Simulation summary

When TiO2(B) in C2/m is calculated with r²SCANh, the low-frequency dielectric constant is 28.6. Measurements on TiO2 (rutile, P42/mnm) find a static permittivity of 100 (298 K).